crystal	symmetry	method	result
ordered Na0.5Li1.5BeTe2	Cm, No. 8	PET-MAD-S 1.6 (machine-learned potential)	highest Γ-point phonon frequency of the simulation cell 434.2 cm-1
Ti3SnO8	C222	DFT-PBEsol	highest Γ-point phonon frequency of the simulation cell 795.5 cm-1; ΔH_mix relative to TiO2 (I41/amd) and SnO2 (I41/amd) 21.81 meV per atom
wurtzite boron antimonide	-	DFT-r2SCAN	highest Γ-point phonon frequency of the simulation cell 619.2 cm-1
CoMnSiZr	F-43m, No. 216	MACE-MPA-0 (machine-learned potential)	highest Γ-point phonon frequency of the simulation cell 330.7 cm-1